DFT results

We ran PBEsol on Ag2SnCSiO7 (P21/m) and found that its average Ag-site bond length (6 nearest neighbors) is 2.536 Å.
We ran PBEsol on Ag2CeYSe4 (C2/m) and found that its average Ag-site bond length (6 nearest neighbors) is 2.853 Å.